{"formula": "monoclinic (P21/c) ZrO2 with Ge on 3.12% of the cation sites and Ce on 3.12% of the cation sites", "case": "stress-free, one quasi-random Zr30GeCeO64 cell", "xc": "r2SCAN+rVV10", "density [g/cm³]": 5.841, "effective polar phonon frequency [cm-1]": 343}
{"formula": "amorphous Ni60Nb40", "xc": "r2SCAN", "remark": "not checked against measurements; a learned potential made the glass", "density [g/cm³]": 8.90, "rough bulk modulus [GPa]": 210}
{"formula": "Rh", "sg": "Fm3̄m", "case": "randomly distributed substitutional Nb on Rh sites, N_defects/N_sites = 2.9/100", "xc": "PBEsol", "density [g/cm³]": 12.6, "volume change from the perfect crystal with as many sites (uncertain by 0.5 points or more) [%]": 0.9}
{"formula": "TiSi2", "sg": "Fddd", "case": "randomly placed Nb atoms on Ti sites, 11.9 per 100 lattice sites, or 36% of the Ti sites", "xc": "PBEsol", "density [g/cm³]": 4.74, "volume change from the perfect crystal with as many sites (uncertain by 0.5 points or more) [%]": 1.8}